r2SCAN-D4/SMD//B3LYP-D4 run on the aqueous cleavage of the Si-Si bond of Si(OH)3-SiF3 (a cluster model of silicon) by HF2⁻, 3 further explicit waters, etchant at 1 mol/L, associative path (remark: this method missed its lab check) finished: relative Gibbs energy of the pre-reactive complex (25 °C, separated reactants as zero) = -2.9 kJ/mol, Gibbs free energy of the first transition state (Si-F bond formation) relative to the separated reactants at 25 °C = 25.5 kJ/mol, Gibbs free energy of the first intermediate (adduct) relative to the separated reactants at 25 °C = -5.8 kJ/mol, Gibbs energy change from the separated reactants to transition state 2 (Si–Si bond scission) at 25 °C = 16.3 kJ/mol, Gibbs free energy of the second intermediate (bond cleaved, new group on the central atom) relative to the separated reactants at 25 °C = -10.6 kJ/mol, Gibbs free energy of the third transition state (Si–O bond formation with 2 H transfers) relative to the separated reactants at 25 °C = -18.3 kJ/mol
LC-ωPBE-D3(BJ)/SMD//B3LYP-D4 run on scission by HF(aq) with H3PO4(aq) of the Si–N bond in the Si(NH2)2(OH)-NH2 cluster model of SiN_x, 3 further explicit waters, etchant at 1 mol/L, its parts already together, associative path (remark: this method missed its lab check) finished: relative Gibbs energy of the pre-reactive complex (25 °C, separated reactants as zero) = -25.4 kJ/mol, Gibbs energy of activation for TS1 measured from the separated reactants (Si-F formation and H transfer, 25 °C) = -11.7 kJ/mol, Gibbs free energy of the first intermediate (adduct) relative to the separated reactants at 25 °C = -56.2 kJ/mol, ΔG(separated reactants → adduct Int2) at 25 °C = -41.2 kJ/mol, relative Gibbs energy of intermediate 3 (adduct, 25 °C, separated reactants = 0) = -101.2 kJ/mol, Gibbs free energy of the fourth intermediate (adduct) relative to the separated reactants at 25 °C = -75.5 kJ/mol
LC-ωPBE-D3(BJ)/SMD//B3LYP-D4 run on aqueous cleavage of the Si-As bond of SiH2(OH)-AsH2 (a cluster model of arsenic-doped silicon) by OH⁻ with N(CH3)4⁺, 3 further explicit waters, etchant at 1 mol/L, its parts already together, associative path (remark: this method missed its lab check) finished: relative Gibbs energy of the pre-reactive complex (25 °C, separated reactants as zero) = -21.8 kJ/mol, Gibbs energy of activation for TS1 measured from the separated reactants (Si-O formation and H transfer, 25 °C) = 38.6 kJ/mol, Gibbs free energy of the first intermediate (adduct) relative to the separated reactants at 25 °C = -1.2 kJ/mol, Gibbs free energy of the second intermediate (bond cleaved, new group on the central atom) relative to the separated reactants at 25 °C = -35.7 kJ/mol, Gibbs free energy of TS3 (H transfer) relative to the separated reactants at 25 °C = -25.1 kJ/mol, G_rel of the product complex (25 °C, reference: infinitely separated reactants) = -70.7 kJ/mol
LC-ωPBE-D3(BJ)/SMD//B3LYP-D4 run on Ge–Ge bond cleavage by water in the Ge cluster model GeH2(GeH3)-GeH3 in the aqueous phase, 4 further explicit waters, in pure water, direct path with no adduct (remark: this method missed its lab check) finished: relative Gibbs energy of the pre-reactive complex (25 °C, separated reactants as zero) = 19.9 kJ/mol, TS1 free energy relative to the separate reactants at 25 °C (Ge-O forms, Ge-Ge breaks, 2 H transfers) = 181.0 kJ/mol, ΔG(INT) relative to isolated reactants (bond cleaved, new group on central atom, T = 25 °C) = 179.7 kJ/mol, G_rel of the product complex (25 °C, reference: infinitely separated reactants) = 41.7 kJ/mol
ωB97M-V/SMD//B3LYP-D4 run on aqueous acid attack by H3O⁺ on cluster-modeled SiO2 (Si(OH)3-OSiH3) with hydrolytic Si-O bond rupture, 6 further explicit waters, etchant at 1 mol/L, associative path (remark: this method missed its lab check; probably too high, as the hydronium must stay beside the bond) finished: relative Gibbs energy of the pre-reactive complex (25 °C, separated reactants as zero) = 19.3 kJ/mol, Gibbs free energy of the first transition state (Si-O bond formation) relative to the separated reactants at 25 °C = 59.0 kJ/mol, free energy of the adduct intermediate relative to the isolated reactants at 25 °C = 54.9 kJ/mol, G(TS2) − ΣG(isolated reactants) for Si–O bond breaking with 2 H transfers at 25 °C = 72.9 kJ/mol, G_rel of the product complex (25 °C, reference: infinitely separated reactants) = 36.6 kJ/mol
LC-ωPBE-D3(BJ)/SMD//B3LYP-D4 run on HF2⁻ attack, with NH4⁺, on the Si-Si bond of SiH(OH)-Si in water, at an edge site of a ten-atom Si cluster capped with H that models a Si(100) surface, 3 further explicit waters, etchant at 1 mol/L, its parts already together, associative path (remark: this method missed its lab check) finished: relative Gibbs energy of the pre-reactive complex (25 °C, separated reactants as zero) = 18.7 kJ/mol, Gibbs free energy of the first transition state (Si-F bond formation and 2 H transfers) relative to the separated reactants at 25 °C = 52.6 kJ/mol, Gibbs free energy of the first intermediate (adduct) relative to the separated reactants at 25 °C = 47.8 kJ/mol, Gibbs energy change from the separated reactants to transition state 2 (Si–Si bond scission) at 25 °C = 86.1 kJ/mol, Gibbs free energy of the second intermediate (bond cleaved, new group on the central atom) relative to the separated reactants at 25 °C = 71.6 kJ/mol, Gibbs energy ΔG of transition state 3 (involving 2 hydrogen transfers) at 25 °C referenced to the reactants at infinite separation = 72.3 kJ/mol
ωB97M-V/C-PCM//B3LYP-D4 run on Si-O bond-breaking step in wet etching of SiO2 (modeled by the Si(OH)F2-OSiH3 cluster) by liquid water, 2 further explicit waters, in pure water, associative path (remark: this method missed its lab check) finished: relative Gibbs energy of the pre-reactive complex (25 °C, separated reactants as zero) = 13.2 kJ/mol, Gibbs energy of activation for TS1 measured from the separated reactants (Si-O formation and H transfer, 25 °C) = 55.4 kJ/mol, Gibbs free energy of the first intermediate (adduct) relative to the separated reactants at 25 °C = 45.9 kJ/mol, relative free energy of the second transition structure (H transfer) at 25 °C, with the sum of the isolated reactants set to zero = 46.1 kJ/mol, ΔG(separated reactants → adduct Int2) at 25 °C = 38.8 kJ/mol, Gibbs free energy change from the isolated reactants to transition state 3 (silicon–oxygen bond scission) at 25 °C = 42.0 kJ/mol
ωB97M-V/C-PCM//B3LYP-D4 run on cleavage of the Si–N bond of the silicon nitride cluster model Si(NH2)3-NH2 by H3PO4 in aqueous solution, 1 further explicit water, etchant at 1 mol/L, associative path (remark: this method missed its lab check) finished: relative Gibbs energy of the pre-reactive complex (25 °C, separated reactants as zero) = -8.0 kJ/mol, Gibbs energy of activation for TS1 measured from the separated reactants (Si-O formation and H transfer, 25 °C) = 15.3 kJ/mol, free energy of the adduct intermediate relative to the isolated reactants at 25 °C = -70.4 kJ/mol, Gibbs energy of the Si–N cleavage transition state (TS2) at 25 °C measured from the reactants at infinite separation = -43.0 kJ/mol, G_rel of the product complex (25 °C, reference: infinitely separated reactants) = -95.0 kJ/mol
DLPNO-CCSD(T)/CBS//B3LYP-D4 plus ωB97M-V/SMD solvation run on the aqueous cleavage of the Si-H bond of SiH(SiH3)F-H (a cluster model of silicon) by HF2⁻, 3 further explicit waters, etchant at 1 mol/L, associative path (remark: this method missed its lab check) finished: relative Gibbs energy of the pre-reactive complex (25 °C, separated reactants as zero) = 27.6 kJ/mol, free energy of the adduct intermediate relative to the isolated reactants at 25 °C = 15.4 kJ/mol, Gibbs energy of the second transition state relative to the separated reactants (Si-O forms, Si-H breaks and H transfer, 25 °C) = 60.9 kJ/mol, G_rel of the product complex (25 °C, reference: infinitely separated reactants) = -92.4 kJ/mol
DLPNO-CCSD(T)/CBS//B3LYP-D4 plus ωB97M-V/SMD solvation run on HF-induced cleavage of the Si-C bond of SiF3-CH2Cl in water (cluster model of an as-deposited or plasma-treated low-k film), 3 further explicit waters, etchant at 1 mol/L, associative path (remark: this method missed its lab check) finished: relative Gibbs energy of the pre-reactive complex (25 °C, separated reactants as zero) = 31.4 kJ/mol, Gibbs energy of the first transition state relative to the separated reactants (Si-F forms, Si-O forms and H transfer, 25 °C) = 64.8 kJ/mol, free energy of the adduct intermediate relative to the isolated reactants at 25 °C = 35.8 kJ/mol, Gibbs energy at 25 °C of the second transition state, where the Si–C bond is cleaved and hydrogen is transferred, referenced to infinitely separated reactants = 139.9 kJ/mol, G_rel of the product complex (25 °C, reference: infinitely separated reactants) = -87.0 kJ/mol
r2SCAN-D4/SMD//B3LYP-D4 run on F⁻-mediated splitting of Si(OH)2F-OSiH3 (SiO2 model cluster) at its Si–O bond under aqueous conditions, 2 further explicit waters, etchant at 1 mol/L, associative path (remark: this method missed its lab check) finished: relative Gibbs energy of the pre-reactive complex (25 °C, separated reactants as zero) = -12.9 kJ/mol, Gibbs free energy of the first transition state (Si-F bond formation) relative to the separated reactants at 25 °C = -0.6 kJ/mol, free energy of the adduct intermediate relative to the isolated reactants at 25 °C = -17.5 kJ/mol, Gibbs energy of the Si–O cleavage transition state (TS2) at 25 °C measured from the reactants at infinite separation = 28.2 kJ/mol, G_rel of the product complex (25 °C, reference: infinitely separated reactants) = -7.4 kJ/mol
ωB97M-V/C-PCM//B3LYP-D4 run on reaction MoO2(OH)-OMoO2OH + CH3COOH (aq, Mo-O cleavage, MoO3 cluster model), 3 further explicit waters, etchant at 1 mol/L, a path on which the metal first binds the new group (remark: this method missed its lab check; includes the metal's uptake of water; the metal may hold too few waters; forms with a further bridge, which can be much lower, were left out) finished: relative Gibbs energy of the pre-reactive complex (25 °C, separated reactants as zero) = -10.8 kJ/mol, relative free energy of TS2 at 25 °C (Mo-O bond formation, separated reactants taken as zero) = -4.6 kJ/mol, ΔG(IM2) relative to isolated reactants (bond unbroken, new metal-bound group other than H₂O, T = 25 °C) = -32.3 kJ/mol
ωB97M-V/SMD//B3LYP-D4 run on Ge–O bond cleavage of the Ge(GeH3)3–OGeH3 cluster (native GeOx model) by H3PO4 in water, 3 further explicit waters, etchant at 1 mol/L, associative path (remark: this method missed its lab check) finished: relative Gibbs energy of the pre-reactive complex (25 °C, separated reactants as zero) = 7.5 kJ/mol, Gibbs free energy of the first transition state (Ge-O bond formation) relative to the separated reactants at 25 °C = 52.1 kJ/mol, free energy of the adduct intermediate relative to the isolated reactants at 25 °C = 19.4 kJ/mol, G_rel of the product complex (25 °C, reference: infinitely separated reactants) = -3.1 kJ/mol
DLPNO-CCSD(T)/CBS//B3LYP-D4 plus ωB97M-V/SMD solvation run on the aqueous cleavage of the Si-N bond of Si(OH)3-NHSiH3 (a cluster model of silicon nitride) by HF2⁻, 2 further explicit waters, etchant at 1 mol/L, associative path (remark: this method missed its lab check) finished: relative Gibbs energy of the pre-reactive complex (25 °C, separated reactants as zero) = 7.3 kJ/mol, Gibbs free energy of the first transition state (Si-F bond formation) relative to the separated reactants at 25 °C = 44.3 kJ/mol, Gibbs free energy of the first intermediate (adduct) relative to the separated reactants at 25 °C = 24.2 kJ/mol, ΔG(TS2, 2 H transfers) vs. separated reactants at 25 °C = 60.8 kJ/mol, ΔG(separated reactants → adduct Int2) at 25 °C = 7.1 kJ/mol, Gibbs free energy change from the isolated reactants to transition state 3 (silicon–nitrogen bond scission) at 25 °C = 14.0 kJ/mol
LC-ωPBE-D3(BJ)/SMD//B3LYP-D4 run on the aqueous cleavage of the Sn-O bond of Sn(CH3)2(OH)-OSn(OH)2CH3 (a cluster model of a tin-oxo resist) by HF2⁻, 3 further explicit waters, etchant at 1 mol/L, a path on which the metal first binds the new group (remark: this method missed its lab check; includes the metal's uptake of water; the metal may hold too few waters; forms with a further bridge, which can be much lower, were left out) finished: relative Gibbs energy of the pre-reactive complex (25 °C, separated reactants as zero) = 10.9 kJ/mol, Gibbs energy of activation for TS1 measured from the separated reactants (Sn-F formation and H transfer, 25 °C) = 16.0 kJ/mol, G_rel of the 1st intermediate (intact bond, new metal-bound group other than H2O, T = 25 °C, referenced to separated reactants) = -14.7 kJ/mol, ΔG(IM2) relative to isolated reactants (bond unbroken, new metal-bound group other than H₂O, T = 25 °C) = -35.0 kJ/mol, Gibbs energy ΔG of transition state 3 (involving 2 hydrogen transfers) at 25 °C referenced to the reactants at infinite separation = 6.4 kJ/mol, Gibbs energy ΔG at 25 °C of the third intermediate referenced to the separated reactants (uncleaved bond, new ligand other than water at the metal centre) = -32.4 kJ/mol
ωB97M-V/SMD//B3LYP-D4 run on Si-N bond breaking by H2O (aqueous, Si3N4 cluster model SiF3-NHSiF3), 3 further explicit waters, in pure water, associative path (remark: this method missed its lab check) finished: relative Gibbs energy of the pre-reactive complex (25 °C, separated reactants as zero) = 10.8 kJ/mol, Gibbs free energy of the first transition state (Si-O bond formation) relative to the separated reactants at 25 °C = 20.1 kJ/mol, Gibbs free energy of the first intermediate (adduct) relative to the separated reactants at 25 °C = -13.8 kJ/mol, ΔG(separated reactants → adduct Int2) at 25 °C = -19.4 kJ/mol, Gibbs energy ΔG of transition state 3 (involving 2 hydrogen transfers) at 25 °C referenced to the reactants at infinite separation = 15.6 kJ/mol, relative Gibbs energy of intermediate 3 (adduct, 25 °C, separated reactants = 0) = -9.3 kJ/mol